DFT results

Task: estimate the PBEsol on HSE06 geometries result for Fe$_{\mathrm{La}}$ in hexagonal lanthana (charge 0, spin 5/2, about C3v symmetry, nucleus: La with 7 O at 2.33 to 2.74 Å, 3.36 Å from the atom with the most spin, mean of 3 alike) (remark: hardly checked against measurements for such a metal; the isotropic part lacks core polarization).
Answer: A$_{iso}$(¹³⁹La) 8.54 MHz and b(¹³⁹La) (A∥ = a$_{iso}$ + 2b) 1.09 MHz